Calculated properties

compound, symmetry, method, result
NH₄PH₂S₂, Cmme, r²SCAN+rVV10, electron mass (along b) 0.20 m_e; electron mass (along a) 2.2 m_e; electron mass (along c) 2.9 m_e
SrAu2F12, P-4m2, r²SCAN+rVV10, electron mass (in the ab plane) 2.1 m_e; electron mass (along c) 1.5 m_e
RbBaYCl₆, P3̄1c, r²SCAN+rVV10, electron mass (in the ab plane) 3.1 m_e; electron mass (along c) 7.5 m_e
C18H11N3O2, P1, r²SCAN+rVV10, electron mass (at 25° from [1−10]) 1.2 m_e; electron mass (at 6° from [110]) 4.0 m_e